DFT results

HSE06 predicts that Ir4Pd intermetallic (I4/m, no. 87) has an electronic DOS in a window of about ±0.4 eV centered on the Fermi energy of 0.828 states/eV per atom and a maximum phonon frequency at Γ (simulation cell) of 218.2 cm-1.
r2SCAN+SOC predicts that alpha-ditantalum carbide (P-3m1, no. 164) (+0.8% (11-20) biaxial strain) has an electronic DOS in a window of about ±0.2 eV centered on the Fermi energy of 0.195 states/eV per atom, a strain energy of 2.953 meV/atom and a half-trace of the in-plane stress tensor (compression negative) of 4.309 GPa.